Computed values

LDA predicts that a (111)-oriented surface of cubic Ag2O (8.0 Å thin film) has an electron affinity of 4.76 eV.

HSE06@PBE gives a (110)-oriented surface of GaAs (22.4 Å thin film) an electron affinity of 4.12 eV. Measurements on it find an electron affinity of 4.07 eV (single crystal, (110) face, photoelectric threshold minus gap).